vacancy-compensated Ga-doped Pca2₁ ZrO<sub>2</sub>, Ga on 6.25% of cation sites and vacancies on 1.56% of O sites, (001) film, +3% biaxial strain, Zr<sub>30</sub>Ga<sub>2</sub>O<sub>63</sub> SQS cell, single domain, axis 1 = long axis, axis 3 ∥ P (fluorite reference); r2SCAN+rVV10 (remark: not checked against measurements; the polar phase is strongly distorted); elastic stiffness constant C<sub>44</sub>: 67 GPa; elastic stiffness constant C<sub>55</sub>: 20 GPa; elastic stiffness constant C<sub>66</sub>: 61 GPa
charge-compensated Ba-doped tetragonal ZrO<sub>2</sub> (P42/nmc) with Ba on 3.12% of cation sites and vacancies on 1.56% of O sites, ε<sub>xx</sub> = ε<sub>yy</sub> = +2% referred to the polar phase's (111) plane, this phase's own lowest-energy orientation, one SQS realization, Zr<sub>31</sub>BaO<sub>63</sub>; PBEsol (remark: not checked against measurements; the tetragonal cell is distorted, and is tetragonal only on average); shortest cell edge in the pseudocubic setting: 5.121 Å; length of the middle pseudocubic axis: 5.144 Å; longest pseudocubic lattice constant: 5.217 Å
gaseous GeMe3(OH)⁺, doublet, cation of: hydroxytrimethylgermane; ωB97X-D3(BJ); maximum Hirshfeld spin population on a single CH3 ligand: 0.67; Hirshfeld spin population of the OH ligand: 0.09
β-ZrF<sub>4</sub>(100) plus one ZrF<sub>4</sub> formula unit, reaction Zr* + 4 F* + 2 PMe3(g) → ZrF4(PMe3)2(g) at the added Zr atom (originally bonded to 6 F), 1.54 nm² supercell; r2SCAN+rVV10 (remark: not checked against measurements); total reaction energy per atom removed: 0.38 eV
Ge-Si bond breaking by F⁻(aq) in SiGe modeled as a GeH(SiH<sub>3</sub>)F-SiH<sub>3</sub> cluster, extra explicit waters: 3, etchant: 1 M, mechanism: associative; PBE0-D3(BJ)/SMD//B3LYP-D4 (remark: this method missed its lab check; no saddle was found, so a constrained structure stands in for it); Gibbs energy of the second transition state relative to the separated reactants (Ge-O forms and Ge-Si breaks, 25 °C): 147.7 kJ/mol
host O atom near the interface of a-SiO<sub>2</sub> on a-InGaZnO<sub>4</sub>, 4.3 Å into the amorphous InGaZnO4 from interface 2, total charge +1, reaction: O-H → H on another O, sought towards the channel's middle; r2SCAN + transition-state theory with a kT/h prefactor (remark: one path at one site in one model; the products have a lower arrangement; not checked against measurements); log10(k<sub>reverse</sub> [s⁻¹]) at 125 °C, incl. ZPE: 7.7; log10(k<sub>reverse</sub> [s⁻¹]) at 400 °C, incl. ZPE: 10.1
first transition state in the aqueous cleavage of the Si-Si bond of SiH2(OH)-SiH2OH (a cluster model of silicon) by HF2⁻, 3 further explicit waters, etchant at 1 mol/L, associative path; at this point: Si-F forms and 2 H transfers; ωB97M-V/SMD//B3LYP-D4; Wiberg bond index (WBI) for the Si-Si bond to the departing group: 0.93; IAO net charge q(Si) of the central atom: 0.80 e; intrinsic atomic orbital (IAO) charge of the departing silicon: 0.81 e; Wiberg bond order of the Si–F bond being formed: 0.13
Si(100)-(2×1):H with one H per dimer atom, reaction GeCl4 → GeCl3* + Cl* (opening one of the surface's Si-Si bonds), surface cell area 1.18 nm², p = 10 Pa; transition-state theory on ωB97M-V//r2SCAN+rVV10 (remark: r2SCAN+rVV10 missed its lab check on sticking probabilities; from a constrained structure, not a true saddle; with estimated vibrations); log10 of the net rate per site in s⁻¹ at 150 °C, ignoring competing reactions: -17.1; log10 of the net rate per site in s⁻¹ at 250 °C, ignoring competing reactions: -13.7; log10 of the net rate per site in s⁻¹ at 350 °C, ignoring competing reactions: -11.4; log10 of the net rate per site in s⁻¹ at 450 °C, ignoring competing reactions: -9.7
pristine RuAl(110), Cl atom (bonded to Si, and to Ru of the surface; one of 2 alike) of intact adsorbed SiMeCl3, areal coverage of 1.00 per square nanometer; PBEsol ΔSCF on r2SCAN+rVV10 geometries (remark: its lab check passed, but had no case like this; at best metastable, as a reacted form is lower); Cl 2p3/2 XPS peak position on a Fermi-referenced binding-energy scale calibrated with one measured line: 200.43 eV
5-atom rhodium cluster on the (111) surface of silver, not reacted with the substrate; RPBE (remark: the same calculation in r2SCAN+rVV10 missed its lab check); energy of the heaped or upright form less the flat-lying form: 0.10 eV
AlN (wurtzite), Zn content 25% and Ta content 12.5% of cation sites, no applied stress, one quasirandom Al<sub>30</sub>Zn<sub>12</sub>Ta<sub>6</sub>N<sub>48</sub> supercell, single-domain homogeneous reversal by way of the h-BN-type structure; r2SCAN (remark: the same calculation in r2SCAN+rVV10 missed its lab check; real films switch at far lower fields); E<sub>c</sub>,int from the path's maximum slope, forward direction: 21.1 MV/cm; homogeneous-switching coercive field from the path's steepest slope, backward: 20.9 MV/cm
amorphous indium gallium zinc oxide with an atomic ratio of In:Ga:Zn = 1:2:1, Ga atom (neighbours O at 1.81, 1.85 and 1.97 Å; nearest metal Ga at 2.87 Å; 1.75 Å from the defect) with the most spin in its sphere at an O vacancy (charge +1; the missing O was bonded to 1 In and 2 Ga; nearest metals Ga at 1.7 Å, In at 2.0 Å, Ga at 2.4 Å, Zn at 2.7 Å and Ga at 3.6 Å); LAK on r2SCAN geometries (remark: not checked against measurements; a learned potential made the glass; the isotropic part lacks core polarization; this form is never the stable one in HSE06); isotropic hyperfine parameter for ⁶⁹Ga: 1569 MHz; smallest-magnitude principal value of the ⁶⁹Ga hyperfine tensor: 1502 MHz; ⁶⁹Ga hyperfine coupling A<sub>yy</sub> (intermediate-magnitude principal value): 1506 MHz; largest-magnitude principal component of the gallium-69 hyperfine interaction: 1698 MHz
TiSi2 in Fddd, (113) surface, outer planes as cut: Si/Ti/Ti/Si at depths of 0.0/0.2/0.8/1.0 Å, axes: 4.8 × 8.3 × 8.5 Å; r2SCAN+rVV10//rev-vdW-DF2 (remark: not checked against measurements; the surface reconstructs far from this termination); work function φ: 4.17 eV; vs lab value: TiSi2 (Fddd): work function 3.95 eV
reaction HCl + Si(OH)<sub>3</sub>(OSiH<sub>3</sub>) → SiH<sub>3</sub>(OH) + SiCl(OH)<sub>3</sub> in aqueous solution, solutes in molecular (undissociated) form, 1 M in pure water, implicit solvation only; ωB97M-V/C-PCM//B3LYP-D4 (remark: checked against only a few measurements); Gibbs free energy change for the reaction at 25 °C: 20.6 kJ/mol
the gas-phase ion-pair formation e⁻ + Se(SiMe3)F → Se(SiMe3)⁺ + F⁻ + e⁻; CCSD(T)//ωB97X-D3(BJ) (remark: not checked against measurements); minimum energy thermochemically required for the reaction at 0 K: 8.44 eV
amorphous InGaZnO4 of low density (4.75 g/cm³), nearest metal to an H on metal at interstitial H (charge -1); r2SCAN ΔSCF (remark: not checked against measurements; a learned potential made the glass; some sites aren't minima in HSE06; some sites include a lasting rearrangement of the glass; most sites probably have a lower form); 1-standard-deviation spread of the Ga 2p XPS chemical shift over the 15 sites at which that atom is gallium: 0.20 eV; 1-standard-deviation spread of the In 3d XPS chemical shift over the 10 sites at which that atom is indium: 0.33 eV
SiO2 on Si(110), O atom (bonded to 2 Si at 1.63 to 1.64 Å with an angle of 125°; 2.5 Å from the defect's centre; 1.1 Å into the amorphous SiO2 from the interface) at interstitial H (charge +1; 1.4 Å into the Si from the interface) in a stack; HSE06 ΔSCF (remark: atoms' shifts narrowly missed their lab check; one small model of the interface); O 1s core-level shift (CLS) referenced to the same atom in the defect-free cell: 0.73 eV
aqueous conversion of C4H3O4⁻ (singlet, protonated at carboxyl O) to C4H3O4⁻ (singlet, closed by a hydrogen bond from an acidic OH to another of its oxygens, protonated at carboxyl O), ligand, in any protonation state: maleate; r2SCAN-D4/SMD//B3LYP-D4 with no outer waters (remark: not checked against measurements); standard free energy change ΔG° at 25 °C: -27.4 kJ/mol
amorphous Al<sub>2</sub>O<sub>3</sub> network, reaction Al-O + HBr → Al-Br + H-O of one molecule with one Al-O bond, one 1.72 Å bond screened for low product energy, nearest neighbours 4 O for the attacked Al and 3 Al for the leaving O, whose remaining bonds lie 127° and 148° from this one; r2SCAN on r2SCAN+rVV10 geometries (remark: the same calculation in r2SCAN+rVV10 missed its lab check on reaction energies; a learned potential made the glass; other bonds change too; the search is unsure in glasses with a metal; the molecule falls apart with no barrier; the attacked bond doesn't fully break); reaction energy relative to the gas-phase molecule and the pristine glass (negative = exothermic): 0.12 eV
BN (boron nitride) in F-43m, P_N at the (111) CTB, rotational twin, charge state 0; r2SCAN (remark: not checked against measurements); segregation energy at the site closest to the fault plane (negative = bound): -0.103 eV; change in fault energy per 1% of sites, estimated for a dilute random solid solution: -0.4 mJ/m²
amorphous Ga-Zn oxide (Ga:Zn = 2:1), O vacancy (charge +1; the missing O was bonded to 2 Ga and 2 Zn; nearest metals Ga at 1.8 Å, Ga at 2.0 Å, Zn at 2.5 Å, Zn at 2.5 Å and Zn at 2.8 Å); r2SCAN (remark: not checked against measurements; a learned potential made the glass; this form is never the stable one in HSE06); standard deviation of the complete electron paramagnetic resonance line shape from hyperfine coupling to indium, gallium and hydrogen nuclei: 55.6 mT; square root of the second central moment of the full EPR spectrum due to In, Ga and H hyperfine interactions without the nucleus contributing most: 32.9 mT; participation ratio (PR) of the spin density as a fraction of a roughly 170-atom cell: 0.057
amorphous Si<sub>3</sub>N<sub>4</sub> with surface densities of 4.3 NH<sub>2</sub> and 4.3 NH per nm², reaction Mo(PhEt)2 → Mo(PhEt)* + PhEt (Mo(PhEt)2 = bis(ethylbenzene)molybdenum) at a full inhibitor layer of butanal (bound by butanal → C4H8O*; 0.9 per nm²), surface cell area 1.16 nm²; HSE06-D3(BJ)//r2SCAN+rVV10 (remark: not checked against measurements; its edge-sharing tetrahedra may be unusually reactive; one patch of a glass that a learned potential made; the separated products may be too high; the slab has a lower form); E(separated products) − E(separated reactants): 1.35 eV
Ti(HI)NI* dissociation into TiNI* and HI* on the N/Ti-terminated TiN(100) surface; harmonic transition-state theory on rev-vdW-DF2 (remark: this method missed its lab check on barriers); log10 k<sub>fwd</sub> (s⁻¹) at 200 °C: 8.3; log10 k<sub>fwd</sub> (s⁻¹) at 300 °C: 9.1; log10 k<sub>fwd</sub> (s⁻¹) at 400 °C: 9.6; log10 k<sub>b</sub> (s⁻¹ per site, unit coverages) at 300 °C: 12.5
the gas-phase dissociation ZrOF⁺ → ZrO + F⁺; ωB97M-V//ωB97X-D3(BJ) (remark: not checked against measurements; a ground state's spin is unsure; spin-contaminated); ΔE of dissociation at 0 K: 16.61 eV
ZrRuP (zirconium ruthenium phosphide) in Pnma, DFT-r2SCAN optimised structure, b<sub>0</sub> < a<sub>0</sub> < c<sub>0</sub>; r2SCAN + SOC + Boltzmann transport with a constant mean free path (remark: the same calculation in r2SCAN missed its lab check); low-field Hall coefficient R<sub>0</sub> for H ∥ a at T = 295 K: -1.07 ×10⁻¹⁰ m³/C; ordinary R<sub>H</sub> at 295 K (H ∥ b, low-field limit, negative if electron-like): 0.499 ×10⁻¹⁰ m³/C; initial slope dρ_H/dB of the ordinary Hall resistivity at 295 K for B ∥ c (negative if electron-like): -0.169 ×10⁻¹⁰ m³/C; orientationally averaged weak-field ordinary Hall coefficient at 295 K: -0.249 ×10⁻¹⁰ m³/C
monolayer MoS<sub>2</sub>, one impact of a neutral 15 eV Ar atom, launched straight down at a 0 K slab, toward a spot 0.1 Å from the middle of the widest space between top atoms, on a line 1.73 Å from one top S and 1.87 Å from a second, depths counted down from the highest host atom, negative values lying above it; r2SCAN molecular dynamics (remark: one trajectory, not a mean); projectile kinetic energy E<sub>k</sub> at time 78.1 fs: 2.50 eV; projectile kinetic energy E<sub>k</sub> at time 93.9 fs: 4.97 eV; projectile kinetic energy E<sub>k</sub> at time 106.7 fs: 5.62 eV; projectile kinetic energy E<sub>k</sub> at time 119.1 fs: 5.69 eV
an isolated pair of neutral Cs and Os atoms, lowest electronic state found, head-on collision, by centre-of-mass energy; scalar-relativistic MP2 (remark: not checked against measurements); turning-point distance for a collision energy of 1000 eV: 0.767 Å; turning-point distance for a collision energy of 3000 eV: 0.564 Å
Ba<sub>7</sub>Al<sub>4</sub>Ge<sub>9</sub> in Fmm2, r²SCAN meta-GGA geometry, axes labelled b, a, c from longest to shortest; PBEsol; ballistic-limit conductance per cross-sectional area, current crossing the (111) plane: 0.150 ×10¹⁵ S/m²
gas-phase reaction Mo(cyclo[CH2CHCHCHCHCHCH])(CO)2 + cyclo[NHSiH2NHSiH2] → MoH(cyclo[CH2CHCHCHCHCHCH])(cyclo[NSiH2NHSiH2])(CO)2, second reactant: a molecular model of a silazane ring of two Si; surface modeled: silicon nitride; transition-state theory with Eckart tunneling on ωB97M-V//ωB97X-D3(BJ) (remark: not checked against measurements; a structure keeps a stray imaginary mode); decadic logarithm of the fraction of reactive collisions in the infinite-pressure limit at 100 °C: -6.9; decadic logarithm of the fraction of reactive collisions in the infinite-pressure limit at 200 °C: -6.7; decadic logarithm of the fraction of reactive collisions in the infinite-pressure limit at 300 °C: -6.6; decadic logarithm of the fraction of reactive collisions in the infinite-pressure limit at 400 °C: -6.5
antipolar orthorhombic (Pbca) Hf0.5Zr0.5O2 with In on 18.8% of the cation sites and compensating vacancies on 4.69% of the O sites, stress-free, one quasi-random Hf13Zr13In6O61 cell; PBEsol (remark: not checked against measurements); shortest cell edge in the pseudocubic setting: 5.053 Å; length of the middle pseudocubic axis: 5.096 Å; longest pseudocubic lattice constant: 5.203 Å
gaseous Rh(C5Me5)(CO)2, name: dicarbonyl(pentamethylcyclopentadienyl)rhodium; binary-encounter-Bethe (BEB) theory on Hartree-Fock orbitals with an ωB97M-V threshold (remark: not checked against measurements; Hartree-Fock's electronic state may differ from DFT's); peak electron-impact total ionization cross section (TICS): 33.1 Å²; electron energy at the peak of the ionisation cross section: 80 eV
single W atom on suspended 1H-MoS<sub>2</sub> monolayer with a 21.8° 5-7 tilt grain boundary having S-S bonds; HSE06+rVV10 on r2SCAN+rVV10 geometries (remark: the same calculation in r2SCAN+rVV10 missed its lab check); depth of the deepest binding site below the free-atom energy (positive if bound): 9.88 eV; ΔE at the most stable site, relative to an adatom on the defect-free sheet: -8.04 eV